Simulation summary

We ran r2SCAN on the tungsten-containing Σ = 3 (111)[1-10] symmetrical tilt (coherent twin) boundary in face-centred cubic Cu (on Cu sites, solute coverage 3.01 atoms/nm²) (remark: the solute's site lies off the boundary plane) and found that its closest W-Cu approach is 2.53 Å, its Bader charge on the tungsten solute is 0.55 e and its segregation-induced normal expansion of the grain boundary, relative to the undecorated boundary is 0.10 Å.